Within Boltzmann equation in r2SCAN, with Be's mass set to 65.4, chalcopyrite BeSnAs2 in I-42d (temperature: 300, mass of: Be, mass: 65.4) is found to have a share of the lattice thermal conductivity that is tunnelling between modes at 300 K by the Boltzmann equation in r2SCAN, with one element's mass changed of 1.13 %, a share of the heat-carrying phonons' scattering that is by four-phonon collisions at 300 K by the Boltzmann equation in r2SCAN, with one element's mass changed of 7.2 %, a free path beyond which half of the heat is carried at 300 K by the Boltzmann equation in r2SCAN, with one element's mass changed of 165.8 nm, a lattice thermal conductivity along a at 300 K by the Boltzmann equation in r2SCAN, with one element's mass changed of 20.66 W/(m K), a lattice thermal conductivity along b at 300 K by the Boltzmann equation in r2SCAN, with one element's mass changed of 20.66 W/(m K) and a lattice thermal conductivity along c at 300 K by the Boltzmann equation in r2SCAN, with one element's mass changed of 19.44 W/(m K).

Within Boltzmann equation in r2SCAN, with Sn's mass set to 47.9, Ca2TiSnSi2O10 in P-1 (temperature: 300, mass of: Sn, mass: 47.9) is found to have a share of the lattice thermal conductivity that is tunnelling between modes at 300 K by the Boltzmann equation in r2SCAN, with one element's mass changed of 22.00 %, a share of the heat-carrying phonons' scattering that is by four-phonon collisions at 300 K by the Boltzmann equation in r2SCAN, with one element's mass changed of 15.0 %, a free path beyond which half of the heat is carried at 300 K by the Boltzmann equation in r2SCAN, with one element's mass changed of 3.9 nm, a lattice thermal conductivity along a at 300 K by the Boltzmann equation in r2SCAN, with one element's mass changed of 3.37 W/(m K), a lattice thermal conductivity along b at 300 K by the Boltzmann equation in r2SCAN, with one element's mass changed of 3.62 W/(m K) and a lattice thermal conductivity along c at 300 K by the Boltzmann equation in r2SCAN, with one element's mass changed of 2.52 W/(m K).

Within Boltzmann equation in r2SCAN, with Te's mass set to 32, wurtzite MgTe in P63mc (temperature: 300, mass of: Te, mass: 32.0) is found to have a share of the lattice thermal conductivity that is tunnelling between modes at 300 K by the Boltzmann equation in r2SCAN, with one element's mass changed of 0.33 %, a share of the heat-carrying phonons' scattering that is by four-phonon collisions at 300 K by the Boltzmann equation in r2SCAN, with one element's mass changed of 18.8 %, a free path beyond which half of the heat is carried at 300 K by the Boltzmann equation in r2SCAN, with one element's mass changed of 134.9 nm, a lattice thermal conductivity along a at 300 K by the Boltzmann equation in r2SCAN, with one element's mass changed of 19.24 W/(m K), a lattice thermal conductivity along b at 300 K by the Boltzmann equation in r2SCAN, with one element's mass changed of 19.24 W/(m K) and a lattice thermal conductivity along c at 300 K by the Boltzmann equation in r2SCAN, with one element's mass changed of 19.40 W/(m K).

Within Boltzmann equation in r2SCAN, with Sr's mass set to 40.1, Ga2Sr3P4 in C2/c (temperature: 300, mass of: Sr, mass: 40.1) is found to have a share of the lattice thermal conductivity that is tunnelling between modes at 300 K by the Boltzmann equation in r2SCAN, with one element's mass changed of 8.77 %, a share of the heat-carrying phonons' scattering that is by four-phonon collisions at 300 K by the Boltzmann equation in r2SCAN, with one element's mass changed of 6.9 %, a free path beyond which half of the heat is carried at 300 K by the Boltzmann equation in r2SCAN, with one element's mass changed of 40.9 nm, a lattice thermal conductivity along a at 300 K by the Boltzmann equation in r2SCAN, with one element's mass changed of 2.71 W/(m K), a lattice thermal conductivity along b at 300 K by the Boltzmann equation in r2SCAN, with one element's mass changed of 3.04 W/(m K) and a lattice thermal conductivity along c at 300 K by the Boltzmann equation in r2SCAN, with one element's mass changed of 2.69 W/(m K).

Within Boltzmann equation in r2SCAN, with Se's mass set to 32.1, Be3CdSe4 in R3m (temperature: 300, mass of: Se, mass: 32.1) is found to have a share of the lattice thermal conductivity that is tunnelling between modes at 300 K by the Boltzmann equation in r2SCAN, with one element's mass changed of 1.36 %, a share of the heat-carrying phonons' scattering that is by four-phonon collisions at 300 K by the Boltzmann equation in r2SCAN, with one element's mass changed of 12.0 %, a free path beyond which half of the heat is carried at 300 K by the Boltzmann equation in r2SCAN, with one element's mass changed of 29.7 nm, a lattice thermal conductivity along a at 300 K by the Boltzmann equation in r2SCAN, with one element's mass changed of 16.45 W/(m K), a lattice thermal conductivity along b at 300 K by the Boltzmann equation in r2SCAN, with one element's mass changed of 16.45 W/(m K) and a lattice thermal conductivity along c at 300 K by the Boltzmann equation in r2SCAN, with one element's mass changed of 7.11 W/(m K).

Li2GeSe3 in Cmc2_1 (temperature: 300, mass of: Se, mass: 127.6) was studied in Boltzmann equation in r2SCAN, with Se's mass set to 127.6, where its share of the lattice thermal conductivity that is tunnelling between modes at 300 K by the Boltzmann equation in r2SCAN, with one element's mass changed equals 4.54 %, its share of the heat-carrying phonons' scattering that is by four-phonon collisions at 300 K by the Boltzmann equation in r2SCAN, with one element's mass changed equals 12.8 %, its free path beyond which half of the heat is carried at 300 K by the Boltzmann equation in r2SCAN, with one element's mass changed equals 66.9 nm, its lattice thermal conductivity along a at 300 K by the Boltzmann equation in r2SCAN, with one element's mass changed equals 2.02 W/(m K), its lattice thermal conductivity along b at 300 K by the Boltzmann equation in r2SCAN, with one element's mass changed equals 2.32 W/(m K) and its lattice thermal conductivity along c at 300 K by the Boltzmann equation in r2SCAN, with one element's mass changed equals 2.73 W/(m K).

Within Boltzmann equation in r2SCAN, with Ge's mass set to 118.7, CdCu2GeSeS3 in Cm (temperature: 300, mass of: Ge, mass: 118.7) is found to have a share of the lattice thermal conductivity that is tunnelling between modes at 300 K by the Boltzmann equation in r2SCAN, with one element's mass changed of 2.27 %, a share of the heat-carrying phonons' scattering that is by four-phonon collisions at 300 K by the Boltzmann equation in r2SCAN, with one element's mass changed of 16.0 %, a free path beyond which half of the heat is carried at 300 K by the Boltzmann equation in r2SCAN, with one element's mass changed of 143.3 nm, a lattice thermal conductivity along a at 300 K by the Boltzmann equation in r2SCAN, with one element's mass changed of 5.23 W/(m K), a lattice thermal conductivity along b at 300 K by the Boltzmann equation in r2SCAN, with one element's mass changed of 4.74 W/(m K) and a lattice thermal conductivity along c at 300 K by the Boltzmann equation in r2SCAN, with one element's mass changed of 4.60 W/(m K).

Within Boltzmann equation in r2SCAN, with Se's mass set to 179.7, calcium selenite in P2_1/c (temperature: 300, mass of: Se, mass: 179.7) is found to have a share of the lattice thermal conductivity that is tunnelling between modes at 300 K by the Boltzmann equation in r2SCAN, with one element's mass changed of 11.66 %, a share of the heat-carrying phonons' scattering that is by four-phonon collisions at 300 K by the Boltzmann equation in r2SCAN, with one element's mass changed of 7.0 %, a free path beyond which half of the heat is carried at 300 K by the Boltzmann equation in r2SCAN, with one element's mass changed of 25.4 nm, a lattice thermal conductivity along a at 300 K by the Boltzmann equation in r2SCAN, with one element's mass changed of 2.02 W/(m K), a lattice thermal conductivity along b at 300 K by the Boltzmann equation in r2SCAN, with one element's mass changed of 3.19 W/(m K) and a lattice thermal conductivity along c at 300 K by the Boltzmann equation in r2SCAN, with one element's mass changed of 2.89 W/(m K).

wurtzite magnesium selenide in P6_3mc (temperature: 300, grain: 20, mass of: Mg, mass: 65.4) was studied in Boltzmann equation in r2SCAN, with Mg's mass set to 65.4, where its share of the lattice thermal conductivity that is tunnelling between modes at 300 K by the Boltzmann equation in r2SCAN, with one element's mass changed equals 0.30 %, its share of the heat-carrying phonons' scattering that is by four-phonon collisions at 300 K by the Boltzmann equation in r2SCAN, with one element's mass changed equals 15.9 %, its free path beyond which half of the heat is carried at 300 K by the Boltzmann equation in r2SCAN, with one element's mass changed equals 76.0 nm, its lattice thermal conductivity along a at 300 K by the Boltzmann equation in r2SCAN, with one element's mass changed equals 16.97 W/(m K), its lattice thermal conductivity along b at 300 K by the Boltzmann equation in r2SCAN, with one element's mass changed equals 16.97 W/(m K) and its lattice thermal conductivity along c at 300 K by the Boltzmann equation in r2SCAN, with one element's mass changed equals 17.51 W/(m K).

Within Boltzmann equation in r2SCAN, with Cd's mass set to 65.4, Ta2Cd4O9 in P-3c1 (temperature: 300, mass of: Cd, mass: 65.4) is found to have a share of the lattice thermal conductivity that is tunnelling between modes at 300 K by the Boltzmann equation in r2SCAN, with one element's mass changed of 13.82 %, a share of the heat-carrying phonons' scattering that is by four-phonon collisions at 300 K by the Boltzmann equation in r2SCAN, with one element's mass changed of 8.6 %, a free path beyond which half of the heat is carried at 300 K by the Boltzmann equation in r2SCAN, with one element's mass changed of 34.1 nm, a lattice thermal conductivity along a at 300 K by the Boltzmann equation in r2SCAN, with one element's mass changed of 3.83 W/(m K), a lattice thermal conductivity along b at 300 K by the Boltzmann equation in r2SCAN, with one element's mass changed of 3.83 W/(m K) and a lattice thermal conductivity along c at 300 K by the Boltzmann equation in r2SCAN, with one element's mass changed of 4.14 W/(m K).

Within Boltzmann equation in r2SCAN+rVV10, with Nd's mass set to 40.1, Nd2GeBr2 in P-3m1 (temperature: 300, mass of: Nd, mass: 40.1) is found to have a share of the lattice thermal conductivity that is tunnelling between modes at 300 K by the Boltzmann equation in r2SCAN, with one element's mass changed of 2.05 %, a share of the heat-carrying phonons' scattering that is by four-phonon collisions at 300 K by the Boltzmann equation in r2SCAN, with one element's mass changed of 6.3 %, a free path beyond which half of the heat is carried at 300 K by the Boltzmann equation in r2SCAN, with one element's mass changed of 42.6 nm, a lattice thermal conductivity along a at 300 K by the Boltzmann equation in r2SCAN, with one element's mass changed of 6.38 W/(m K), a lattice thermal conductivity along b at 300 K by the Boltzmann equation in r2SCAN, with one element's mass changed of 6.38 W/(m K) and a lattice thermal conductivity along c at 300 K by the Boltzmann equation in r2SCAN, with one element's mass changed of 0.97 W/(m K).

Within Boltzmann equation in r2SCAN, with Li's mass set to 107.9, β-NaFeO2-type lithium indium disulfide (temperature: 300, mass of: Li, mass: 107.9) is found to have a share of the lattice thermal conductivity that is tunnelling between modes at 300 K by the Boltzmann equation in r2SCAN, with one element's mass changed of 2.25 %, a share of the heat-carrying phonons' scattering that is by four-phonon collisions at 300 K by the Boltzmann equation in r2SCAN, with one element's mass changed of 13.9 %, a free path beyond which half of the heat is carried at 300 K by the Boltzmann equation in r2SCAN, with one element's mass changed of 127.3 nm, a lattice thermal conductivity along a at 300 K by the Boltzmann equation in r2SCAN, with one element's mass changed of 6.06 W/(m K), a lattice thermal conductivity along b at 300 K by the Boltzmann equation in r2SCAN, with one element's mass changed of 5.32 W/(m K) and a lattice thermal conductivity along c at 300 K by the Boltzmann equation in r2SCAN, with one element's mass changed of 6.31 W/(m K).

Cd2GeS4 in I-42m (temperature: 300, mass of: Cd, mass: 200.6) was studied in Boltzmann equation in r2SCAN, with Cd's mass set to 200.6, where its share of the lattice thermal conductivity that is tunnelling between modes at 300 K by the Boltzmann equation in r2SCAN, with one element's mass changed equals 1.38 %, its share of the heat-carrying phonons' scattering that is by four-phonon collisions at 300 K by the Boltzmann equation in r2SCAN, with one element's mass changed equals 17.6 %, its free path beyond which half of the heat is carried at 300 K by the Boltzmann equation in r2SCAN, with one element's mass changed equals 137.0 nm, its lattice thermal conductivity along a at 300 K by the Boltzmann equation in r2SCAN, with one element's mass changed equals 3.31 W/(m K), its lattice thermal conductivity along b at 300 K by the Boltzmann equation in r2SCAN, with one element's mass changed equals 3.31 W/(m K) and its lattice thermal conductivity along c at 300 K by the Boltzmann equation in r2SCAN, with one element's mass changed equals 4.43 W/(m K).

ZnLaSbO in P4/nmm (temperature: 300, mass of: Zn, mass: 107.9) was studied in Boltzmann equation in r2SCAN, with Zn's mass set to 107.9, where its share of the lattice thermal conductivity that is tunnelling between modes at 300 K by the Boltzmann equation in r2SCAN, with one element's mass changed equals 3.49 %, its share of the heat-carrying phonons' scattering that is by four-phonon collisions at 300 K by the Boltzmann equation in r2SCAN, with one element's mass changed equals 13.6 %, its free path beyond which half of the heat is carried at 300 K by the Boltzmann equation in r2SCAN, with one element's mass changed equals 16.0 nm, its lattice thermal conductivity along a at 300 K by the Boltzmann equation in r2SCAN, with one element's mass changed equals 4.24 W/(m K), its lattice thermal conductivity along b at 300 K by the Boltzmann equation in r2SCAN, with one element's mass changed equals 4.24 W/(m K) and its lattice thermal conductivity along c at 300 K by the Boltzmann equation in r2SCAN, with one element's mass changed equals 1.34 W/(m K).

ZnLi2SiTe4 in I-42m (temperature: 300, mass of: Li, mass: 107.9) was studied in Boltzmann equation in r2SCAN, with Li's mass set to 107.9, where its share of the lattice thermal conductivity that is tunnelling between modes at 300 K by the Boltzmann equation in r2SCAN, with one element's mass changed equals 3.35 %, its share of the heat-carrying phonons' scattering that is by four-phonon collisions at 300 K by the Boltzmann equation in r2SCAN, with one element's mass changed equals 13.3 %, its free path beyond which half of the heat is carried at 300 K by the Boltzmann equation in r2SCAN, with one element's mass changed equals 64.7 nm, its lattice thermal conductivity along a at 300 K by the Boltzmann equation in r2SCAN, with one element's mass changed equals 3.13 W/(m K), its lattice thermal conductivity along b at 300 K by the Boltzmann equation in r2SCAN, with one element's mass changed equals 3.13 W/(m K) and its lattice thermal conductivity along c at 300 K by the Boltzmann equation in r2SCAN, with one element's mass changed equals 1.61 W/(m K).

In2Sc4O9 in P-3c1 (temperature: 300, mass of: In, mass: 45.0) was studied in Boltzmann equation in r2SCAN, with In's mass set to 45, where its share of the lattice thermal conductivity that is tunnelling between modes at 300 K by the Boltzmann equation in r2SCAN, with one element's mass changed equals 7.22 %, its share of the heat-carrying phonons' scattering that is by four-phonon collisions at 300 K by the Boltzmann equation in r2SCAN, with one element's mass changed equals 4.0 %, its free path beyond which half of the heat is carried at 300 K by the Boltzmann equation in r2SCAN, with one element's mass changed equals 55.1 nm, its lattice thermal conductivity along a at 300 K by the Boltzmann equation in r2SCAN, with one element's mass changed equals 13.66 W/(m K), its lattice thermal conductivity along b at 300 K by the Boltzmann equation in r2SCAN, with one element's mass changed equals 13.66 W/(m K) and its lattice thermal conductivity along c at 300 K by the Boltzmann equation in r2SCAN, with one element's mass changed equals 14.01 W/(m K).

chalcopyrite lithium indium ditelluride (temperature: 300, mass of: In, mass: 27.0) was studied in Boltzmann equation in r2SCAN, with In's mass set to 27, where its share of the lattice thermal conductivity that is tunnelling between modes at 300 K by the Boltzmann equation in r2SCAN, with one element's mass changed equals 2.03 %, its share of the heat-carrying phonons' scattering that is by four-phonon collisions at 300 K by the Boltzmann equation in r2SCAN, with one element's mass changed equals 16.7 %, its free path beyond which half of the heat is carried at 300 K by the Boltzmann equation in r2SCAN, with one element's mass changed equals 86.1 nm, its lattice thermal conductivity along a at 300 K by the Boltzmann equation in r2SCAN, with one element's mass changed equals 4.44 W/(m K), its lattice thermal conductivity along b at 300 K by the Boltzmann equation in r2SCAN, with one element's mass changed equals 4.44 W/(m K) and its lattice thermal conductivity along c at 300 K by the Boltzmann equation in r2SCAN, with one element's mass changed equals 6.08 W/(m K).

Within Boltzmann equation in r2SCAN, with Ca's mass set to 65.4, ilmenite-type calcium metastannate (temperature: 300, mass of: Ca, mass: 65.4) is found to have a share of the lattice thermal conductivity that is tunnelling between modes at 300 K by the Boltzmann equation in r2SCAN, with one element's mass changed of 2.17 %, a share of the heat-carrying phonons' scattering that is by four-phonon collisions at 300 K by the Boltzmann equation in r2SCAN, with one element's mass changed of 3.1 %, a free path beyond which half of the heat is carried at 300 K by the Boltzmann equation in r2SCAN, with one element's mass changed of 85.0 nm, a lattice thermal conductivity along a at 300 K by the Boltzmann equation in r2SCAN, with one element's mass changed of 12.79 W/(m K), a lattice thermal conductivity along b at 300 K by the Boltzmann equation in r2SCAN, with one element's mass changed of 12.79 W/(m K) and a lattice thermal conductivity along c at 300 K by the Boltzmann equation in r2SCAN, with one element's mass changed of 9.14 W/(m K).

stannite InZn2CuS4 in I-42m (temperature: 300, mass of: S, mass: 12.0) was studied in Boltzmann equation in r2SCAN, with S's mass set to 12, where its share of the lattice thermal conductivity that is tunnelling between modes at 300 K by the Boltzmann equation in r2SCAN, with one element's mass changed equals 1.32 %, its share of the heat-carrying phonons' scattering that is by four-phonon collisions at 300 K by the Boltzmann equation in r2SCAN, with one element's mass changed equals 12.9 %, its free path beyond which half of the heat is carried at 300 K by the Boltzmann equation in r2SCAN, with one element's mass changed equals 321.6 nm, its lattice thermal conductivity along a at 300 K by the Boltzmann equation in r2SCAN, with one element's mass changed equals 15.40 W/(m K), its lattice thermal conductivity along b at 300 K by the Boltzmann equation in r2SCAN, with one element's mass changed equals 15.40 W/(m K) and its lattice thermal conductivity along c at 300 K by the Boltzmann equation in r2SCAN, with one element's mass changed equals 14.57 W/(m K).

Within Boltzmann equation in r2SCAN, with Si's mass set to 72.6, orthorhombic bismuth metasilicate in Cmc2_1 (temperature: 300, mass of: Si, mass: 72.6) is found to have a share of the lattice thermal conductivity that is tunnelling between modes at 300 K by the Boltzmann equation in r2SCAN, with one element's mass changed of 23.86 %, a share of the heat-carrying phonons' scattering that is by four-phonon collisions at 300 K by the Boltzmann equation in r2SCAN, with one element's mass changed of 20.2 %, a free path beyond which half of the heat is carried at 300 K by the Boltzmann equation in r2SCAN, with one element's mass changed of 3.9 nm, a lattice thermal conductivity along a at 300 K by the Boltzmann equation in r2SCAN, with one element's mass changed of 1.13 W/(m K), a lattice thermal conductivity along b at 300 K by the Boltzmann equation in r2SCAN, with one element's mass changed of 1.61 W/(m K) and a lattice thermal conductivity along c at 300 K by the Boltzmann equation in r2SCAN, with one element's mass changed of 2.84 W/(m K).

ordered CdSnAs0.5P1.5 in C2 (temperature: 300, mass of: Cd, mass: 65.4) was studied in Boltzmann equation in r2SCAN, with Cd's mass set to 65.4, where its share of the lattice thermal conductivity that is tunnelling between modes at 300 K by the Boltzmann equation in r2SCAN, with one element's mass changed equals 0.49 %, its share of the heat-carrying phonons' scattering that is by four-phonon collisions at 300 K by the Boltzmann equation in r2SCAN, with one element's mass changed equals 14.3 %, its free path beyond which half of the heat is carried at 300 K by the Boltzmann equation in r2SCAN, with one element's mass changed equals 363.2 nm, its lattice thermal conductivity along a at 300 K by the Boltzmann equation in r2SCAN, with one element's mass changed equals 16.00 W/(m K), its lattice thermal conductivity along b at 300 K by the Boltzmann equation in r2SCAN, with one element's mass changed equals 14.19 W/(m K) and its lattice thermal conductivity along c at 300 K by the Boltzmann equation in r2SCAN, with one element's mass changed equals 15.86 W/(m K).

Within Boltzmann equation in r2SCAN, with Sn's mass set to 72.6, SnCd6O8 in Fm-3m (temperature: 300, mass of: Sn, mass: 72.6) is found to have a share of the lattice thermal conductivity that is tunnelling between modes at 300 K by the Boltzmann equation in r2SCAN, with one element's mass changed of 10.38 %, a share of the heat-carrying phonons' scattering that is by four-phonon collisions at 300 K by the Boltzmann equation in r2SCAN, with one element's mass changed of 10.6 %, a free path beyond which half of the heat is carried at 300 K by the Boltzmann equation in r2SCAN, with one element's mass changed of 56.9 nm, a lattice thermal conductivity along a at 300 K by the Boltzmann equation in r2SCAN, with one element's mass changed of 4.29 W/(m K), a lattice thermal conductivity along b at 300 K by the Boltzmann equation in r2SCAN, with one element's mass changed of 4.29 W/(m K) and a lattice thermal conductivity along c at 300 K by the Boltzmann equation in r2SCAN, with one element's mass changed of 4.29 W/(m K).

Within Boltzmann equation in r2SCAN, with Hg's mass set to 112.4, ordered Mg0.75Hg0.25S in Pmn2_1 (temperature: 300, mass of: Hg, mass: 112.4) is found to have a share of the lattice thermal conductivity that is tunnelling between modes at 300 K by the Boltzmann equation in r2SCAN, with one element's mass changed of 4.78 %, a share of the heat-carrying phonons' scattering that is by four-phonon collisions at 300 K by the Boltzmann equation in r2SCAN, with one element's mass changed of 18.4 %, a free path beyond which half of the heat is carried at 300 K by the Boltzmann equation in r2SCAN, with one element's mass changed of 64.8 nm, a lattice thermal conductivity along a at 300 K by the Boltzmann equation in r2SCAN, with one element's mass changed of 4.77 W/(m K), a lattice thermal conductivity along b at 300 K by the Boltzmann equation in r2SCAN, with one element's mass changed of 3.79 W/(m K) and a lattice thermal conductivity along c at 300 K by the Boltzmann equation in r2SCAN, with one element's mass changed of 4.71 W/(m K).

Within Boltzmann equation in r2SCAN+rVV10, with Mg's mass set to 55.8, magnesium thioaluminate in P-3m1 (temperature: 300, mass of: Mg, mass: 55.8) is found to have a share of the lattice thermal conductivity that is tunnelling between modes at 300 K by the Boltzmann equation in r2SCAN, with one element's mass changed of 0.70 %, a share of the heat-carrying phonons' scattering that is by four-phonon collisions at 300 K by the Boltzmann equation in r2SCAN, with one element's mass changed of 5.9 %, a free path beyond which half of the heat is carried at 300 K by the Boltzmann equation in r2SCAN, with one element's mass changed of 52.5 nm, a lattice thermal conductivity along a at 300 K by the Boltzmann equation in r2SCAN, with one element's mass changed of 21.14 W/(m K), a lattice thermal conductivity along b at 300 K by the Boltzmann equation in r2SCAN, with one element's mass changed of 21.14 W/(m K) and a lattice thermal conductivity along c at 300 K by the Boltzmann equation in r2SCAN, with one element's mass changed of 3.11 W/(m K).